Relaxed structures from a DFT study of S on Si's site at the Lomer edge dislocation in Si (Fd-3m)

They can include metastable forms and reference structures, such as a clean host or a free molecule. Learned potentials proposed many of the starting structures, and made any amorphous part.

The defect in the dipole's cell (SSi559, charge +1, net moment 1 μB), relaxed in r2SCAN:
560
Lattice="19.118 -19.3038 -1.9265 19.1181 19.3038 1.9234 0 0 15.3992" pbc="T T T"
Si 19.196 -17.248 -0.001
Si 21.212 -15.866 -0.002
Si 17.387 -15.84 -0.002
Si 15.893 -11.677 -0.001
Si 19.626 -11.739 -0.002
Si 23.467 -11.734 -0.002
Si 12.128 -11.552 -0.001
Si 25.448 -10.373 -0.002
Si 10.193 -10.292 -0.001
Si 14.052 -10.287 -0.001
Si 17.783 -10.316 -0.001
Si 21.55 -10.346 -0.002
Si 8.273 -6.473 0
Si 12.116 -6.47 -0.001
Si 15.834 -6.296 -0.001
Si 19.538 -6.19 -0.002
Si 23.41 -6.176 -0.002
Si 27.372 -6.056 -0.002
Si 31.281 -6.036 -0.002
Si 10.194 -5.238 -0.001
Si 6.491 -5.023 0
Si 13.9 -5.019 -0.001
Si 17.591 -4.802 -0.002
Si 21.409 -4.812 -0.002
Si 25.318 -4.769 -0.002
Si 33.341 -4.739 -0.002
Si 29.322 -4.576 -0.002
Si 8.999 -1.245 -0.001
Si 11.38 -1.245 0
Si 23.072 -0.981 -0.002
Si 5.408 -0.766 0
Si 14.954 -0.76 -0.001
Si 1.539 -0.709 0
Si 35.905 -0.666 -0.003
Si 18.817 -0.619 -0.001
Si 26.702 -0.561 -0.003
Si 31.967 -0.545 -0.003
Si 18.848 -18.592 1.924
Si 17.576 -14.484 1.923
Si 21.391 -14.496 1.923
Si 19.528 -13.106 1.923
Si 23.392 -13.136 1.923
Si 15.825 -12.989 1.924
Si 10.194 -9.012 1.924
Si 14.054 -9.001 1.923
Si 17.784 -8.979 1.923
Si 21.553 -8.956 1.923
Si 25.454 -8.94 1.924
Si 29.318 -8.934 1.924
Si 8.262 -7.748 1.925
Si 12.126 -7.745 1.924
Si 15.9 -7.612 1.922
Si 19.63 -7.559 1.923
Si 23.474 -7.575 1.925
Si 27.385 -7.496 1.927
Si 10.197 -3.993 1.925
Si 6.584 -3.723 1.925
Si 13.811 -3.717 1.923
Si 17.421 -3.408 1.894
Si 21.247 -3.442 1.923
Si 33.469 -3.342 1.923
Si 29.33 -3.117 1.925
Si 8.506 -2.479 1.924
Si 11.885 -2.475 1.925
Si 4.987 -2.099 1.925
Si 15.403 -2.086 1.921
Si 19.257 -1.997 1.912
Si 35.572 -2.018 1.922
Si 27.084 -1.908 1.93
Si 31.575 -1.894 1.923
Si 7.931 1.895 1.925
Si 12.426 1.899 1.927
Si 3.934 2.021 1.925
Si 16.404 2.039 1.937
Si 24.092 2.07 1.917
Si 34.518 2.102 1.922
Si 27.618 2.469 1.919
Si 31.001 2.484 1.925
Si 10.178 3.113 1.925
Si 6.037 3.343 1.924
Si 14.309 3.356 1.927
Si 22.111 3.448 1.893
Si 18.195 3.51 1.937
Si 25.686 3.706 1.916
Si 32.923 3.728 1.923
Si 29.304 3.991 1.922
Si 8.255 7.481 1.924
Si 12.126 7.485 1.926
Si 16.023 7.588 1.929
Si 19.874 7.573 1.927
Si 23.609 7.625 1.924
Si 27.378 7.745 1.922
Si 10.192 8.924 1.925
Si 14.046 8.945 1.926
Si 17.949 8.964 1.925
Si 21.722 8.989 1.923
Si 25.456 9.009 1.924
Si 23.681 12.994 1.923
Si 16.113 13.139 1.925
Si 19.977 13.111 1.924
Si 18.114 14.5 1.924
Si 21.929 14.488 1.924
Si 25.243 -3.419 1.96
Si 23.167 -2.14 1.99
Si 20.196 2.176 1.964
Si 19.196 -17.248 3.848
Si 21.213 -15.866 3.848
Si 17.388 -15.84 3.848
Si 15.893 -11.676 3.849
Si 19.626 -11.739 3.848
Si 23.467 -11.734 3.848
Si 12.127 -11.552 3.848
Si 25.448 -10.373 3.849
Si 14.051 -10.287 3.847
Si 17.783 -10.315 3.848
Si 21.55 -10.346 3.848
Si 12.117 -6.47 3.848
Si 15.842 -6.283 3.836
Si 19.533 -6.191 3.847
Si 31.281 -6.035 3.849
Si 10.194 -5.239 3.85
Si 6.491 -5.024 3.85
Si 13.9 -5.018 3.848
Si 17.6 -4.781 3.831
Si 33.341 -4.738 3.848
Si 8.999 -1.245 3.849
Si 11.38 -1.245 3.85
Si 5.408 -0.766 3.85
Si 14.967 -0.76 3.849
Si 1.539 -0.709 3.85
Si 22.744 -0.684 3.829
Si 35.904 -0.665 3.847
Si 26.677 -0.551 3.848
Si 31.963 -0.543 3.848
Si 7.542 0.544 3.849
Si 12.831 0.548 3.849
Si 3.601 0.668 3.85
Si 20.65 0.699 3.809
Si 24.54 0.758 3.85
Si 34.097 0.769 3.847
Si 28.125 1.245 3.848
Si 30.506 1.247 3.848
Si 6.165 4.74 3.849
Si 21.906 4.8 3.842
Si 25.601 5.012 3.842
Si 33.016 5.028 3.848
Si 29.31 5.239 3.846
Si 8.225 6.035 3.85
Si 19.967 6.202 3.848
Si 23.669 6.294 3.836
Si 27.385 6.466 3.845
Si 31.232 6.476 3.846
Si 21.723 10.322 3.849
Si 25.455 10.292 3.849
Si 19.879 11.744 3.849
Si 23.614 11.682 3.848
Si 22.118 15.844 3.849
Si 18.294 15.869 3.849
Si 20.31 17.252 3.848
Si 8.273 -6.475 3.851
Si 23.407 -6.175 3.851
Si 27.38 -6.066 3.864
Si 21.401 -4.813 3.851
Si 25.329 -4.789 3.879
Si 29.322 -4.577 3.852
Si 18.835 -0.704 3.855
Si 16.77 0.677 3.851
Si 10.185 4.572 3.85
Si 14.202 4.748 3.855
Si 18.081 4.846 3.876
Si 12.144 6.039 3.852
Si 16.081 6.191 3.858
Si 14.056 10.375 3.852
Si 17.955 10.352 3.851
Si 16.037 11.738 3.85
Si 12.131 11.822 3.851
Si 18.848 -18.592 5.773
Si 17.577 -14.484 5.773
Si 21.391 -14.496 5.773
Si 19.528 -13.106 5.773
Si 23.392 -13.137 5.772
Si 15.825 -12.989 5.774
Si 10.192 -9.014 5.774
Si 14.057 -8.996 5.768
Si 17.782 -8.979 5.773
Si 21.55 -8.955 5.773
Si 25.452 -8.94 5.774
Si 29.321 -8.938 5.779
Si 8.257 -7.755 5.774
Si 12.125 -7.746 5.773
Si 15.903 -7.604 5.765
Si 19.627 -7.558 5.773
Si 23.471 -7.575 5.775
Si 27.388 -7.503 5.784
Si 10.192 -3.993 5.774
Si 6.582 -3.723 5.774
Si 13.804 -3.719 5.773
Si 17.39 -3.449 5.771
Si 21.22 -3.438 5.772
Si 25.174 -3.35 5.772
Si 33.465 -3.34 5.773
Si 29.319 -3.112 5.773
Si 8.504 -2.478 5.774
Si 11.881 -2.477 5.775
Si 4.985 -2.099 5.775
Si 15.399 -2.093 5.773
Si 19.205 -2.051 5.777
Si 23.059 -2.025 5.77
Si 35.57 -2.018 5.772
Si 27.065 -1.899 5.774
Si 31.57 -1.893 5.773
Si 7.934 1.894 5.774
Si 12.44 1.896 5.775
Si 3.935 2.021 5.775
Si 16.441 2.027 5.777
Si 20.306 2.063 5.754
Si 24.107 2.093 5.772
Si 34.52 2.102 5.772
Si 27.626 2.479 5.773
Si 31.002 2.48 5.773
Si 10.186 3.11 5.774
Si 6.039 3.342 5.774
Si 14.334 3.345 5.775
Si 18.281 3.442 5.773
Si 22.121 3.456 5.771
Si 25.701 3.719 5.772
Si 32.923 3.726 5.772
Si 29.314 3.996 5.773
Si 8.256 7.481 5.775
Si 12.127 7.484 5.777
Si 16.026 7.584 5.782
Si 19.877 7.567 5.776
Si 23.604 7.61 5.767
Si 27.377 7.742 5.77
Si 10.193 8.923 5.777
Si 14.048 8.943 5.778
Si 17.952 8.96 5.775
Si 21.723 8.984 5.772
Si 25.45 9 5.769
Si 29.309 9.01 5.771
Si 23.681 12.993 5.773
Si 16.114 13.139 5.775
Si 19.977 13.11 5.774
Si 18.114 14.499 5.774
Si 21.929 14.488 5.774
Si 19.196 -17.248 7.698
Si 21.213 -15.866 7.697
Si 17.388 -15.84 7.698
Si 15.892 -11.675 7.698
Si 19.624 -11.738 7.698
Si 23.466 -11.735 7.697
Si 12.132 -11.546 7.7
Si 25.447 -10.375 7.697
Si 10.192 -10.293 7.7
Si 14.057 -10.277 7.699
Si 17.781 -10.314 7.698
Si 21.548 -10.346 7.697
Si 8.271 -6.476 7.697
Si 12.114 -6.471 7.698
Si 15.829 -6.302 7.698
Si 19.531 -6.191 7.698
Si 23.4 -6.17 7.697
Si 27.357 -6.041 7.697
Si 31.276 -6.033 7.697
Si 10.191 -5.24 7.698
Si 6.49 -5.024 7.699
Si 13.898 -5.021 7.698
Si 17.581 -4.808 7.698
Si 21.399 -4.808 7.698
Si 25.293 -4.745 7.697
Si 33.338 -4.738 7.697
Si 29.315 -4.573 7.697
Si 8.999 -1.245 7.698
Si 11.381 -1.245 7.699
Si 5.408 -0.766 7.699
Si 14.971 -0.761 7.698
Si 1.538 -0.709 7.699
Si 18.846 -0.704 7.698
Si 22.726 -0.671 7.698
Si 35.903 -0.665 7.697
Si 26.67 -0.547 7.698
Si 31.963 -0.542 7.697
Si 7.542 0.544 7.699
Si 12.836 0.546 7.699
Si 3.601 0.668 7.699
Si 16.779 0.67 7.698
Si 20.657 0.709 7.698
Si 24.533 0.761 7.698
Si 34.097 0.769 7.697
Si 28.124 1.245 7.697
Si 30.505 1.247 7.698
Si 10.189 4.571 7.699
Si 6.166 4.739 7.699
Si 14.213 4.742 7.698
Si 18.108 4.812 7.699
Si 21.924 4.813 7.698
Si 25.608 5.021 7.698
Si 33.016 5.027 7.697
Si 29.315 5.242 7.698
Si 8.228 6.033 7.699
Si 12.151 6.033 7.698
Si 16.103 6.171 7.699
Si 19.974 6.196 7.698
Si 23.679 6.305 7.698
Si 27.391 6.471 7.698
Si 31.236 6.48 7.699
Si 21.725 10.319 7.698
Si 25.45 10.282 7.698
Si 14.054 10.378 7.699
Si 17.956 10.351 7.699
Si 16.037 11.737 7.699
Si 19.88 11.742 7.698
Si 23.614 11.679 7.698
Si 12.13 11.823 7.7
Si 22.117 15.844 7.698
Si 18.292 15.87 7.699
Si 20.308 17.252 7.698
Si 18.848 -18.592 9.623
Si 17.576 -14.484 9.623
Si 21.391 -14.496 9.622
Si 19.528 -13.106 9.622
Si 23.391 -13.137 9.622
Si 15.825 -12.988 9.623
Si 10.195 -9.011 9.624
Si 14.058 -8.995 9.629
Si 17.783 -8.979 9.624
Si 21.55 -8.956 9.622
Si 25.452 -8.94 9.62
Si 29.321 -8.938 9.615
Si 8.262 -7.748 9.624
Si 12.127 -7.744 9.624
Si 15.904 -7.603 9.632
Si 19.627 -7.559 9.622
Si 23.471 -7.575 9.62
Si 27.389 -7.503 9.611
Si 10.192 -3.994 9.623
Si 6.582 -3.723 9.624
Si 13.804 -3.72 9.623
Si 17.39 -3.449 9.624
Si 21.22 -3.438 9.624
Si 25.174 -3.351 9.622
Si 33.465 -3.34 9.622
Si 29.319 -3.112 9.621
Si 8.504 -2.478 9.623
Si 11.88 -2.478 9.623
Si 4.985 -2.099 9.624
Si 15.399 -2.093 9.623
Si 19.205 -2.051 9.62
Si 23.059 -2.025 9.626
Si 35.57 -2.018 9.621
Si 27.065 -1.899 9.621
Si 31.57 -1.893 9.622
Si 7.934 1.894 9.623
Si 12.44 1.897 9.622
Si 3.935 2.021 9.624
Si 16.441 2.027 9.62
Si 20.305 2.063 9.642
Si 24.107 2.093 9.624
Si 34.52 2.102 9.621
Si 27.625 2.478 9.622
Si 31.002 2.48 9.623
Si 10.186 3.11 9.623
Si 6.039 3.342 9.623
Si 14.334 3.345 9.622
Si 18.281 3.442 9.624
Si 22.12 3.456 9.626
Si 25.701 3.719 9.623
Si 32.924 3.726 9.622
Si 29.313 3.995 9.623
Si 8.256 7.479 9.623
Si 12.131 7.479 9.622
Si 16.027 7.584 9.615
Si 19.877 7.566 9.621
Si 23.605 7.61 9.629
Si 27.378 7.742 9.625
Si 10.198 8.915 9.623
Si 14.049 8.942 9.62
Si 17.952 8.96 9.623
Si 21.724 8.984 9.624
Si 25.451 9 9.627
Si 23.68 12.993 9.622
Si 16.112 13.14 9.623
Si 19.976 13.11 9.623
Si 18.113 14.499 9.623
Si 21.928 14.488 9.623
Si 19.195 -17.248 11.548
Si 21.211 -15.866 11.547
Si 17.387 -15.84 11.547
Si 15.893 -11.676 11.549
Si 19.626 -11.739 11.548
Si 23.466 -11.734 11.547
Si 12.128 -11.552 11.549
Si 25.447 -10.373 11.546
Si 10.193 -10.292 11.549
Si 14.052 -10.287 11.549
Si 17.783 -10.315 11.549
Si 21.549 -10.346 11.547
Si 8.274 -6.473 11.549
Si 12.117 -6.469 11.549
Si 19.533 -6.192 11.549
Si 23.407 -6.175 11.544
Si 27.38 -6.067 11.531
Si 31.282 -6.036 11.545
Si 10.195 -5.238 11.549
Si 6.491 -5.023 11.549
Si 13.901 -5.018 11.55
Si 21.4 -4.813 11.544
Si 25.329 -4.789 11.516
Si 33.341 -4.739 11.546
Si 29.322 -4.578 11.543
Si 8.999 -1.245 11.548
Si 11.38 -1.246 11.548
Si 5.408 -0.766 11.549
Si 14.966 -0.761 11.548
Si 1.539 -0.709 11.549
Si 18.835 -0.704 11.542
Si 35.904 -0.665 11.546
Si 26.677 -0.551 11.547
Si 31.964 -0.543 11.547
Si 7.542 0.544 11.548
Si 12.831 0.548 11.548
Si 3.601 0.668 11.549
Si 16.769 0.677 11.545
Si 24.539 0.758 11.546
Si 34.097 0.769 11.546
Si 28.125 1.245 11.546
Si 30.506 1.247 11.548
Si 10.185 4.572 11.547
Si 6.164 4.739 11.548
Si 14.203 4.747 11.543
Si 18.081 4.846 11.521
Si 33.016 5.029 11.546
Si 29.312 5.24 11.548
Si 8.225 6.034 11.548
Si 12.145 6.036 11.547
Si 16.082 6.191 11.54
Si 19.967 6.202 11.549
Si 31.233 6.478 11.546
Si 21.723 10.322 11.547
Si 25.456 10.293 11.547
Si 14.056 10.375 11.545
Si 17.955 10.352 11.546
Si 16.037 11.738 11.547
Si 19.879 11.744 11.548
Si 23.614 11.682 11.547
Si 12.131 11.822 11.546
Si 22.117 15.844 11.548
Si 18.292 15.869 11.548
Si 20.308 17.252 11.548
Si 15.843 -6.283 11.561
Si 17.6 -4.781 11.565
Si 22.744 -0.684 11.567
Si 20.65 0.699 11.587
Si 21.906 4.8 11.555
Si 25.602 5.012 11.554
Si 23.67 6.294 11.559
Si 27.385 6.466 11.551
Si 25.243 -3.419 13.435
Si 23.167 -2.14 13.406
Si 20.196 2.177 13.432
Si 18.849 -18.592 13.473
Si 17.576 -14.485 13.473
Si 21.391 -14.496 13.472
Si 19.528 -13.106 13.472
Si 23.391 -13.136 13.472
Si 15.825 -12.989 13.473
Si 10.194 -9.011 13.474
Si 14.054 -9.001 13.473
Si 17.784 -8.979 13.474
Si 21.553 -8.956 13.472
Si 25.453 -8.94 13.471
Si 29.318 -8.934 13.471
Si 8.261 -7.748 13.474
Si 12.126 -7.745 13.474
Si 15.9 -7.612 13.475
Si 19.63 -7.559 13.473
Si 23.474 -7.575 13.47
Si 27.385 -7.497 13.468
Si 10.197 -3.991 13.474
Si 6.583 -3.723 13.474
Si 13.811 -3.717 13.474
Si 17.421 -3.407 13.501
Si 21.246 -3.442 13.473
Si 33.469 -3.342 13.472
Si 29.331 -3.118 13.47
Si 8.506 -2.479 13.473
Si 11.886 -2.474 13.474
Si 4.987 -2.099 13.474
Si 15.403 -2.086 13.475
Si 19.257 -1.996 13.484
Si 35.572 -2.019 13.471
Si 27.084 -1.909 13.465
Si 31.575 -1.895 13.471
Si 7.931 1.894 13.473
Si 12.426 1.898 13.471
Si 3.933 2.021 13.474
Si 16.404 2.038 13.461
Si 24.091 2.07 13.479
Si 34.518 2.102 13.471
Si 27.619 2.47 13.475
Si 31.001 2.484 13.47
Si 10.178 3.112 13.473
Si 6.037 3.343 13.473
Si 14.31 3.355 13.471
Si 22.111 3.448 13.504
Si 18.195 3.51 13.46
Si 25.687 3.706 13.479
Si 32.923 3.728 13.47
Si 29.305 3.992 13.472
Si 8.255 7.481 13.472
Si 12.126 7.484 13.471
Si 16.023 7.588 13.468
Si 19.873 7.573 13.47
Si 23.609 7.625 13.472
Si 27.378 7.745 13.473
Si 10.192 8.924 13.471
Si 14.046 8.945 13.471
Si 17.949 8.964 13.472
Si 21.722 8.989 13.473
Si 25.456 9.009 13.472
Si 23.681 12.994 13.472
Si 16.114 13.139 13.473
Si 19.977 13.111 13.473
Si 18.114 14.499 13.473
Si 21.929 14.488 13.473
Si 7.541 0.544 15.399
Si 12.824 0.554 15.399
Si 3.602 0.668 15.399
Si 16.733 0.707 15.398
Si 24.561 0.744 15.398
Si 34.098 0.768 15.396
S 20.382 0.993 15.398
Si 28.142 1.239 15.396
Si 30.519 1.251 15.397
Si 10.184 4.573 15.398
Si 6.164 4.74 15.398
Si 14.199 4.75 15.398
Si 21.919 4.838 15.398
Si 18.074 4.859 15.398
Si 25.605 5.017 15.397
Si 33.016 5.027 15.397
Si 29.312 5.239 15.397
Si 8.225 6.035 15.398
Si 12.141 6.041 15.398
Si 16.075 6.198 15.398
Si 19.963 6.212 15.398
Si 23.685 6.316 15.398
Si 27.389 6.469 15.397
Si 31.233 6.476 15.397
Si 21.722 10.324 15.398
Si 25.455 10.293 15.398
Si 14.055 10.376 15.398
Si 17.954 10.353 15.398
Si 16.036 11.738 15.398
Si 19.878 11.745 15.398
Si 23.613 11.682 15.397
Si 12.13 11.823 15.398
Si 22.118 15.844 15.398
Si 18.294 15.869 15.398
Si 20.309 17.252 15.398
